{"formula": "monoclinic ZrO2", "case": "substitutional Cu impurity at the Zr site (Cu(Zr)), charge 0, spin 1/2, about C1 symmetry, nucleus: Zr with 7 O at 2.08 to 2.18 Å, 2.08 Å from the atom with the most spin", "xc": "hybrid DFT (HSE06)", "remark": "hardly checked against measurements for such a metal; the isotropic part lacks core polarization", "⁹¹Zr dipolar hyperfine term T (A∥ = a_iso + 2T) [MHz]": -0.47}